r2SCAN gives NaAcRh4 (F-43m) a volume per atom of 18.4 Å3/atom. r2SCAN predicts that Ba3SrSn3Si (Pmn2_1) has a computed electronic band gap of 0.00 eV. HSE06 predicts that CsAsO2 (I-4) has a computed minimum direct band gap of 4.69 eV. r²SCAN with independent particles and HSE06's gap gives NbOBr2 (P2) (gap: HSE06, wavelength: 589, thickness: 500) an α at λ = 589 nm of 0.72 per μm, a theoretical maximum solar cell efficiency for a film 500 nm thick of 10.1 % and an ε∞ (IPA) of 5.15. r2SCAN gives Lu3Sc3Ru2 (C2) a computed electronic band gap of 0.00 eV. r²SCAN+rVV10 gives K2Na2ZnP2 (R-3m) a computed Kane energy parameter of the lowest vertical band-to-band transition of 0.00 eV. r2SCAN gives Tl5Sn3 (Cmcm) a ρ of 8.81 g cm⁻³, an E_coh of 2.44 eV atom⁻¹ and a total DOS at the Fermi energy of 0.443 per eV per atom. r²SCAN+rVV10 predicts that Cs4Br3Cl9 (Pm) has a volume per atom of 33.6 Å3/atom. r²SCAN+rVV10, harmonic predicts that SbIO6 (R-3) (element: Sb) has a single-axis r.m.s. atomic displacement √⟨u²⟩ of Sb at T = 298 K (r2SCAN with van der Waals correction) of 0.052 Å. r2SCAN gives cubic MoO3 a net magnetization of 0.00 Bohr magnetons per atom. r2SCAN predicts that CdZnGe2As4 (I-4) has a volume per atom of 23.9 Å3/atom. Boltzmann equation in PET-MAD, on a structure that the potential relaxed and DFT didn't gives AgCa2TcO6 (P21/c) (temperature: 300) a directionally averaged lattice contribution to the thermal conductivity at room temperature (MLFF + BTE) of 1.64 W m⁻¹ K⁻¹, a largest eigenvalue of the κl tensor at room temperature (MLIP + BTE) of 1.78 W m⁻¹ K⁻¹, a lattice contribution to the thermal conductivity at room temperature, minimized over direction (Boltzmann equation, ML interatomic potential) of 1.48 W m⁻¹ K⁻¹, an anisotropy factor κ_lat(max)/κ_lat(min) at room temperature from the BTE with MLIP force constants of 1.20, a mean lattice contribution to the thermal conductivity at room temperature with all elements monoisotopic (Boltzmann equation, machine-learnt potential) of 1.64 W m⁻¹ K⁻¹ and a MLIP-BTE average phonon linewidth normalized by frequency at room temperature of 5.9 %.